DFT results

r2SCAN+rVV10 gives a lone Co adatom on the Zn-alloyed Ta(110) surface, with Zn in 25% of top-layer sites (remark: this method missed its lab check on metal adatoms; functionals disagree on its spin; the added element's arrangement is assumed) an adsorption energy from the free atom (negative if bound) of -4.521 eV. GGA-PBEsol gives a single iridium adatom on silver (111) subjected to 1.5% in-plane biaxial compression (remark: the same calculation in r2SCAN+rVV10 missed its lab check on metal adatoms; functionals disagree on its spin) an adsorption energy from the free atom (negative if bound) of -3.869 eV. RPBE gives a single W adatom on Cu(100) with a quarter monolayer of C (remark: the same calculation in r2SCAN+rVV10 missed its lab check on metal adatoms; a lower site may have been missed; the adatom is metastable, as it's lower once it enters or rearranges the surface; functionals disagree on its spin; the added element's arrangement is assumed) an adsorption energy from the free atom (negative if bound) of -4.605 eV. r2SCAN+rVV10 predicts that Si_1 on Mo(211) (remark: not checked against measurements; the slab's magnetism may be an artefact) has an adsorption energy from the free atom (negative if bound) of -6.357 eV. RPBE predicts that a single Hf adatom on Al(100) (remark: the same calculation in r2SCAN+rVV10 missed its lab check on metal adatoms) has an adsorption energy from the free atom (negative if bound) of -4.331 eV. r2SCAN+rVV10 predicts that a single P adatom supported on a WS<sub>2</sub> monolayer sheet (remark: not checked against measurements) has an adsorption energy from the free atom (negative if bound) of -0.569 eV. RPBE gives a single Ta adatom on Au(111) under 3% of biaxial compression (remark: the same calculation in r2SCAN+rVV10 missed its lab check on metal adatoms; a lower site may have been missed; the adatom is metastable, as it's lower once it enters or rearranges the surface; functionals disagree on its spin) an adsorption energy from the free atom (negative if bound) of -4.603 eV. RPBE gives P_1 on Rh(110) (remark: not checked against measurements) an adsorption energy from the free atom (negative if bound) of -5.480 eV. r2SCAN+rVV10 gives Ta_1 on Ir(110) (remark: this method missed its lab check on metal adatoms; the program warned about an electronic state; the slab's magnetism may be an artefact) an adsorption energy from the free atom (negative if bound) of -9.363 eV. RPBE predicts that an isolated titanium adatom on the (0001) surface of ruthenium subjected to 1.5% tensile biaxial strain (remark: the same calculation in r2SCAN+rVV10 missed its lab check on metal adatoms) has an adsorption energy from the free atom (negative if bound) of -5.671 eV. rev-vdW-DF2 predicts that a single iron adatom on the chlorine-terminated (111) surface of silicon (one chlorine atom per top-layer atom) (remark: the same calculation in r2SCAN+rVV10 missed its lab check on metal adatoms; the adatom is metastable, as it's lower once it enters or rearranges the surface) has an adsorption energy from the free atom (negative if bound) of -2.972 eV. r2SCAN+rVV10 predicts that an isolated Ru adatom on 2 ML of pseudomorphic Cu on Pt(111) (remark: this method missed its lab check on metal adatoms; the adatom is metastable, as it's lower once it enters or rearranges the surface; the adatom is partly embedded, or the surface buckles under it; functionals disagree on its spin; the slab's magnetism may be an artefact; the added element's arrangement is assumed) has an adsorption energy from the free atom (negative if bound) of -4.273 eV.